## Mg2LaYSc2Pt4 (C222)
PET-MAD-S 1.6 (machine-learned potential) results
polycrystalline shear wave velocity: 1.398 km s⁻¹
ΘD (elastic): 170.4 K

## CdHg2ZnTe3S (Cm)
Stillinger-Weber (force field) results
polycrystalline shear wave velocity: 1.672 km s⁻¹
ΘD (elastic): 179.6 K

## ordered In0.5Ga0.5Se (Pmn2_1)
LDA results
polycrystalline shear wave velocity: 2.015 km s⁻¹
ΘD (elastic): 235.1 K

## Ca5MgSSe5 (Cm)
PET-OMat-S+D3(BJ) (machine-learned potential) results
polycrystalline shear wave velocity: 3.136 km s⁻¹
ΘD (elastic): 358.4 K